{"formula": "orthorhombic TiSi₂", "sg": "Cmcm", "xc": "r2SCAN", "remark": "not checked against measurements", "E_f(Schottky) per formula unit, defects at infinite separation [eV]": 2.70, "exchange antisite (AB + BA) formation energy, defects far apart [eV]": 5.07, "Ti Frenkel pair formation energy for well-separated defects [eV]": 6.81, "Si Frenkel pair formation energy for well-separated defects [eV]": 5.16}
{"formula": "cubic Al₂Lu", "sg": "Fd3̄m", "xc": "r2SCAN", "remark": "not checked against measurements", "E_f(Schottky) per formula unit, defects at infinite separation [eV]": 5.31, "exchange antisite (AB + BA) formation energy, defects far apart [eV]": 3.42, "Al Frenkel pair formation energy for well-separated defects [eV]": 5.82, "Lu Frenkel pair formation energy for well-separated defects [eV]": 8.27}
{"formula": "orthorhombic Ni₅Al₃", "sg": "Cmmm", "case": "with lattice parameters ordered a < b", "xc": "r2SCAN", "remark": "not checked against measurements", "E_f(Schottky) per formula unit, defects at infinite separation [eV]": 9.95, "exchange antisite (AB + BA) formation energy, defects far apart [eV]": 0.86, "Ni Frenkel pair formation energy for well-separated defects [eV]": 4.87, "Al Frenkel pair formation energy for well-separated defects [eV]": 6.08}
{"formula": "tetragonal Zr₂Si", "sg": "I4/mcm", "xc": "RPBE", "remark": "not checked against measurements", "E_f(Schottky) per formula unit, defects at infinite separation [eV]": 9.35, "exchange antisite (AB + BA) formation energy, defects far apart [eV]": 5.49, "Zr Frenkel pair formation energy for well-separated defects [eV]": 9.56, "Si Frenkel pair formation energy for well-separated defects [eV]": 6.03}
{"formula": "hexagonal Zr₄Al₃", "sg": "P6/mmm", "xc": "r2SCAN", "remark": "not checked against measurements; uses lower magnetic states in which it wasn't relaxed", "E_f(Schottky) per formula unit, defects at infinite separation [eV]": 15.58, "exchange antisite (AB + BA) formation energy, defects far apart [eV]": 3.17, "Zr Frenkel pair formation energy for well-separated defects [eV]": 7.51, "Al Frenkel pair formation energy for well-separated defects [eV]": 6.40}
{"formula": "cubic PtAl", "sg": "P2₁3", "xc": "PBEsol", "remark": "not checked against measurements", "E_f(Schottky) per formula unit, defects at infinite separation [eV]": 3.38, "exchange antisite (AB + BA) formation energy, defects far apart [eV]": 3.85, "Pt Frenkel pair formation energy for well-separated defects [eV]": 5.70, "Al Frenkel pair formation energy for well-separated defects [eV]": 6.93}
{"formula": "cubic Al₃Lu", "sg": "Pm3̄m", "xc": "r2SCAN", "remark": "not checked against measurements", "E_f(Schottky) per formula unit, defects at infinite separation [eV]": 5.25, "exchange antisite (AB + BA) formation energy, defects far apart [eV]": 3.98, "Al Frenkel pair formation energy for well-separated defects [eV]": 3.33, "Lu Frenkel pair formation energy for well-separated defects [eV]": 5.12}
{"formula": "hexagonal TaSi₂", "sg": "P6₂22", "xc": "r2SCAN", "remark": "not checked against measurements", "E_f(Schottky) per formula unit, defects at infinite separation [eV]": 6.00, "exchange antisite (AB + BA) formation energy, defects far apart [eV]": 6.79, "Ta Frenkel pair formation energy for well-separated defects [eV]": 8.93, "Si Frenkel pair formation energy for well-separated defects [eV]": 6.09}